Compound  Space group  System  Method  Result
SnSe2O6  P2_1/c  +2.4% (100) biaxial strain  DFT-HSE06  theoretical band gap 4.88 eV
Cs2MoCl4Br2  I4/mmm  -  HISS  net moment 0.22 μB/atom